- Mo(C6H6)2 on the Mo/Si-terminated (110) surface of tetragonal MoSi2: rev-vdW-DF2 (remark: this method missed its lab check on binding energies) adsorption Gibbs free energy ΔG_ads(T, p) at T = 200 °C and p = 10 Pa, harmonic approximation 0.33 eV, adsorption Gibbs free energy ΔG_ads(T, p) at T = 300 °C and p = 10 Pa, harmonic approximation 0.57 eV, adsorption Gibbs free energy ΔG_ads(T, p) at T = 400 °C and p = 10 Pa, harmonic approximation 0.81 eV
- diamond(111), with one H on each top C atom, after adsorbing 9.1 O per nm², 0.88 nm² cell: r2SCAN+rVV10 (remark: this method missed its lab check on level shifts) shift of the vacuum level from the unmodified surface, relative to the potential deep in the slab 1.20 eV
- product-side complex of the gas-phase protolysis MoF6 + CH3C(O)OH = Mo(CH3C(O)O)F5 + HF, singlet: r2SCAN-D4//ωB97X-D3(BJ) (remark: not checked against measurements) ΔH(298 K) relative to separated reactants -0.3 kJ mol⁻¹
- first TS of aqueous ClO⁻-mediated Si-Ge bond oxidation in the SiGe model cluster SiH(GeH3)2-GeH3, 3 further explicit waters, etchant at 1 mol/L, multistep oxidation; at this point: Si-O forms: ωB97M-V/SMD//B3LYP-D4 Wiberg index of the scissile Si–Ge bond to the leaving group 0.98, intrinsic atomic orbital partial charge on the central silicon atom 0.31 e, IAO charge q(Ge) of the leaving atom 0.22 e, Wiberg bond order (WBO) of the forming silicon–oxygen bond 0.19
- NO adsorbed on Ir(111) precovered with 1.9 (EtCp) per nm², 1.61 nm² cell: r2SCAN+rVV10//rev-vdW-DF2 (remark: the same calculation in rev-vdW-DF2 missed its lab check on clean surfaces; the layer rearranges into a lower form than its reference; the clean surface's cell may differ in width) weakening of adsorption relative to the clean surface (positive if weaker) -0.09 eV
- AlH2(CH3)/D0_23-ZrAl3(110) (Al-terminated): detailed balance with unit sticking on rev-vdW-DF2 (remark: this method missed its lab check on binding energies) desorption rate constant at 200 °C, log10(k/s⁻¹) -5.2, desorption rate constant at 300 °C, log10(k/s⁻¹) -1.2, desorption rate constant at 400 °C, log10(k/s⁻¹) 1.5
- monoclinic hafnium(IV) oxide, Tc at the Hf position, charge -1, spin 1, about C1 symmetry, nucleus: Tc with 6 O at 2.00 to 2.23 Å, part of the defect and with the most spin: PBEsol on HSE06 geometries (remark: not checked against measurements) quadrupole coupling constant CQ of ⁹⁹Tc -50.6 MHz
- ScF3(100) at its sixfold site, ligand transfer F* + Hacac → acac* + HF, which hands acac to a top Sc atom (originally bonded to 6 F), 1.62 nm² cell: r2SCAN+rVV10 (remark: the saddle covers only part of the step) net Bader charge on the reacting Sc atom at the saddle point 2.28 e, net Bader charge on the reacting F atom at the saddle point -0.78 e, net Bader charge on the reacting H atom at the saddle point 0.74 e
- a-GaZnO (Ga:Zn = 2:1), O atom (neighbours Ga at 1.89 Å (which has 5 O), Ga at 1.90 Å (4 O), Zn at 2.02 Å (4 O), Zn at 2.09 Å (4 O); 3.89 Å from the defect) at an O vacancy (charge +2; the missing O was bonded to 2 Ga and 2 Zn; nearest metals Ga at 2.1 Å, Ga at 2.3 Å, Zn at 2.4 Å, Zn at 2.7 Å and Ga at 3.6 Å): HSE06 ΔSCF on r2SCAN geometries (remark: not checked against measurements; a learned potential made the glass; without the cell's charged background, about 0.2 eV higher per unit of positive charge) O 1s core-level binding energy shift relative to the O average in the defect-free film 0.12 eV
- isolated silicon adatom on Ru(0001) at full hydrogen coverage of the fcc hollows: RPBE (remark: the same calculation in r2SCAN+rVV10 missed its lab check on barriers) adatom migration barrier for hopping in the most favourable direction 0.707 eV
- RhAl in Pm-3m, dissolved Co, rich limits set by the pure elements or spontaneous vacancies, ignoring other compounds: DFT (r2SCAN) (remark: this method missed its lab check) Q (V_Al mechanism, equilibrium, Rh-rich, from the most stable site) 2.58 eV, activation energy for Al-vacancy-mediated diffusion at equilibrium under Al-rich conditions, referenced to the most stable site 6.68 eV
- the aqueous cleavage of the Si-Si bond of SiH(OSiH3)2-SiH3 (a cluster model of silicon's native oxide) by HF with H3O⁺, 3 further explicit waters, etchant at 1 mol/L, its parts already together, associative path: PBE0-D3(BJ)/SMD//B3LYP-D4 (remark: this method missed its lab check) largest free energy barrier at 25 °C measured from the reactants or any preceding minimum 125.0 kJ mol⁻¹, log10 of the per-bond transition state theory rate in s⁻¹ at 25 °C with 1 M preformed etchant complex -9.1
- reaction Rh(MeCp)(chd)* → Rh(MeCp)* + chd* on Rh(211) precovered with 7.9 NH per nm², 1.78 nm² cell, chd: 1,3-cyclohexadiene: harmonic transition-state theory on RPBE//rev-vdW-DF2 (remark: DFT didn't follow the whole path; may be too fast, as any rise to the separated fragments isn't counted) log10 of the reactive sticking probability at 300 °C, assuming no blocking by the layer -28.8
- Cu (copper) in No. 225, Rh randomly substituted for Cu, 2.9 per 100 lattice sites: DFT (PBEsol) minimum interatomic distance r_min for Rh-Rh pairs 2.58 Å, minimum Rh–Cu nearest-neighbor distance 2.53 Å, minimum interatomic distance r_min for Cu-Cu pairs 2.48 Å
- zircon-type ZrSiO4, Al–H complex (Al_Si–H_i), in its lowest form at each charge: DD-r2SCAN (remark: not checked against measurements) Ω_rel for q = +1 with EF at the valence-band maximum 6.3 Å3, V_rel (q = +1, EF = CBM) 10.6 Å3
- Ti(CH3)2Cp2 adsorbed on Si/Ti-terminated C54-TiSi2(131) (axes a < b < c): rev-vdW-DF2 (remark: this method missed its lab check on binding energies) adsorption Gibbs free energy ΔG_ads(T, p) at T = 200 °C and p = 10 Pa, harmonic approximation -0.48 eV, adsorption Gibbs free energy ΔG_ads(T, p) at T = 300 °C and p = 10 Pa, harmonic approximation -0.20 eV, adsorption Gibbs free energy ΔG_ads(T, p) at T = 400 °C and p = 10 Pa, harmonic approximation 0.08 eV
- reconstructed OH-terminated amorphous InGaZnO4 after addition of HCl at 0.9 per nm², recoil ejection of Cl from the surface, kick along the outward normal to the Cl atom, which has 1 Cl-In bond to the surface and is outermost, 1.16 nm² cell at 0 K, one trajectory after a recoil of 4.817 eV: r2SCAN molecular dynamics (remark: a learned potential made the glass) change in potential energy ΔU at t = 10.3 fs 0.53 eV, change in potential energy ΔU at t = 22.3 fs 1.38 eV, change in potential energy ΔU at t = 34.3 fs 2.02 eV, change in potential energy ΔU at t = 47.8 fs 2.55 eV, change in potential energy ΔU at t = 62.8 fs 2.92 eV
- amorphous phase of In-Ga-Zn-O with 1:1:2 cation stoichiometry, O atom (bonded to 2 In, 1 Ga and 1 Zn; to 1 In, 1 Ga and 1 Zn without the defect; 3.30 Å from the defect) at an O vacancy (charge +2; the missing O was bonded to 1 In and 2 Ga; nearest metals Ga at 1.8 Å, In at 2.4 Å, Ga at 2.7 Å, Ga at 3.2 Å and In at 3.6 Å): DFT (r2SCAN) (remark: such values missed their lab check; a learned potential made the glass) ¹⁷O quadrupolar coupling constant C_Q -3.39 MHz, η (EFG) 0.34
- H interstitial in an amorphous In-Sn mixed oxide (In:Sn = 5:1 by moles of metal), charge -1, with H bonded to In at 1.84 Å, In at 1.84 Å, and 2.45 Å from the nearest O: DFT (r2SCAN) (remark: a learned potential made the glass; this method's wavenumbers just missed their lab check) maximum harmonic vibrational wavenumber of H 1757 cm^-1, net charge on H by Bader partitioning -0.42 e
- H/Ge(001)-(2×1), reaction GeH3SiH3(g) + H* → GeH3* + SiH4(g) (exchange with a surface group; the two bonds swap partners) at a surface Sn atom next to Ge, 2.56 nm² cell: HSE06-D3(BJ)//r2SCAN+rVV10 (remark: not checked against measurements) forward reaction barrier from the adsorbed state 1.77 eV, ΔE‡ measured from the infinitely separated reactants 1.24 eV, ΔE‡_overall, largest rise from any state to a subsequent one, desorption step included 1.77 eV
- Ga on As's site near the interface of Al2O3 on cation-terminated In0.5Ga0.5As(001), 2.6 Å into the In0.5Ga0.5As from interface 1, the upper cation-terminated (001) face of In0.5Ga0.5As against Al2O3, at a site bonded to 2 Ga + 2 In: hybrid DFT (HSE06) (remark: one site in one model) net spin magnetic moment in charge state 0 0.00 Bohr magnetons, minimum bond length at the Ga atom (Ga–Ga bond), charge state 0 2.395 Å, Q(Ga) from IAO analysis, charge state 0 -0.11 e
- α-cristobalite SiO2(101) at a hydroxyl coverage of 4.9 nm⁻² (one OH per silanol Si), reaction O-Ge(OEt)3* + Se(SiMe3)2 → O-Ge(OEt)2(Se(SiMe3))* + SiMe3(OEt) (ligand swap with a co-reactant; following O-H* + Ge(OEt)4 → O-Ge(OEt)3* + EtOH; the grafted Ge is bonded to one O of the surface), 1.63 nm² cell: rev-vdW-DF2//r2SCAN+rVV10 (remark: not checked against measurements) initial-state adsorption energy ΔE_ads (negative if energetically favourable) -0.68 eV, energy of reaction ΔEr (reactants and products both separated) -0.65 eV, overall reaction energy at the most favourable site found (isolated reactants → isolated products) -0.84 eV, reaction energy from isolated reactants to adsorbed products (before desorption) -1.04 eV, gaseous product desorption energy 0.40 eV
- rutile tin(IV) oxide, Al–Nb complex (Al_Sn–Nb_Sn), charge +1, spin 1/2, about Cs symmetry, nucleus: Sn with 6 O at 2.03 to 2.25 Å, 2.25 Å from the atom with the most spin: r2SCAN on HSE06 geometries spin-up minus spin-down electron count in the atom's Voronoi cell -0.007 electrons
- alpha-aluminum(III) oxide, Rh interstitial, charge +1, spin 1, about S6 symmetry, nucleus: O with 4 Al at 1.85 to 1.98 Å, 4.66 Å from the atom with the most spin, mean of 6 alike: r2SCAN on HSE06 geometries (remark: in a test radical the isotropic part was over 25% off the all-electron value) isotropic part of the ¹⁷O hyperfine tensor -1.61 MHz, anisotropic ¹⁷O hyperfine coupling constant b (A∥ = a + 2b) -0.32 MHz